First-principles data

HSE06 on r²SCAN geometries run on low-density a-InGaZnO₄ model with ρ = 5.53 g·cm⁻³, In atom (neighbours O at 2.12, 2.14, 2.16, 2.17 and 2.32 Å; nearest metal Zn at 3.07 Å; 5.14 Å from the defect) at an O vacancy with one H 2.6 Å away (charge 0; as H on metal; the missing O was bonded to 4 In; the metals nearest to the vacant site are In at 2.1 Å, In at 2.2 Å, In at 2.6 Å, In at 2.7 Å and Ga at 3.6 Å) (remark: a learned potential made the glass; this form is never the stable one in HSE06) finished: net s spin on the atom (in its PAW sphere) = 0.001 electrons, net p spin on the atom (in its PAW sphere) = 0.000 electrons, net d spin on the atom (in its PAW sphere) = 0.000 electrons
LAK on r²SCAN geometries run on amorphous In-Ga-Zn oxide (In:Ga:Zn = 2:3:1), O atom (neighbours Ga at 1.86 Å (which has 4 O), Ga at 1.87 Å (3 O), In at 2.35 Å (5 O); 3.45 Å from the defect) at an O vacancy holding one H (charge 0; as H on metal; the missing O was bonded to 3 In; nearest metals In at 2.0 Å, In at 2.1 Å, Ga at 2.4 Å, In at 2.6 Å and Ga at 3.1 Å) (remark: a learned potential made the glass; it may ionize in a larger cell; this form is never the stable one in HSE06) finished: net s spin on the atom (in its PAW sphere) = 0.006 electrons, net p spin on the atom (in its PAW sphere) = 0.090 electrons